rock-salt KBr (space group Fm-3m) by LDA → direction-averaged optical dielectric constant 2.659, direction-averaged n(0) 1.631, signed birefringence (nε − nω) 0.000 [expt.: electronic permittivity = 2.33 (NaCl structure, square of refractive index), refractive index = 1.5594 (fcc, at 589 nm)]
GaSc3O6 (space group R3, no. 146) by PBEsol → direction-averaged optical dielectric constant 4.752, direction-averaged n(0) 2.180, signed birefringence (nε − nω) -0.076
LiH2OCl (space group Cmcm, no. 63) by PBEsol → direction-averaged optical dielectric constant 2.762, direction-averaged n(0) 1.662 [expt.: LiH2OCl (tetragonal, P42/nmc): refractive index = 1.63 (at 589 nm)]
AlBP2 (space group P-4m2, no. 115) by r²SCAN (remark: doubtful) → direction-averaged optical dielectric constant 8.991, direction-averaged n(0) 2.998
Si3GeO8 (space group C2, no. 5) by PBE → direction-averaged optical dielectric constant 2.369, direction-averaged n(0) 1.539
zinc silicon nitride (ZnSiN2) (space group P3m1, no. 156) by PBE (remark: doubtful) → direction-averaged optical dielectric constant 5.844
ZnCdMg2O4 (space group P3m1, no. 156) by PBEsol (remark: doubtful) → direction-averaged optical dielectric constant 4.268, direction-averaged n(0) 2.066
CdMgNa4Cl8 (space group P2/m, no. 10) by PBEsol → direction-averaged optical dielectric constant 2.879, direction-averaged n(0) 1.697
K2H6SnO6 (space group R-3) by PBE → direction-averaged optical dielectric constant 2.716, direction-averaged n(0) 1.648, signed birefringence (nε − nω) 0.022
NbTaNa2O6 (space group R3, no. 146) by PBEsol → direction-averaged optical dielectric constant 5.412, direction-averaged n(0) 2.326, signed birefringence (nε − nω) -0.019
KCsTeCl6 (space group F-43m, no. 216) by PBE → direction-averaged optical dielectric constant 3.098
InAl2ScN4 (space group Pmmm, no. 47) by LDA → direction-averaged optical dielectric constant 7.200, direction-averaged n(0) 2.683
AgLi2Na2Cl3Br2 (space group Imm2, no. 44) by r²SCAN → direction-averaged optical dielectric constant 3.086, direction-averaged n(0) 1.757
cubic strontium stannate (space group Pm-3m, no. 221) by PBE (remark: doubtful) → direction-averaged optical dielectric constant 4.403
SnI2 (space group P-3m1) by PBE+D3(BJ) → direction-averaged optical dielectric constant 7.042, direction-averaged n(0) 2.654
ZnBe3STeSe2 (space group Cm, no. 8) by PBE → direction-averaged optical dielectric constant 6.536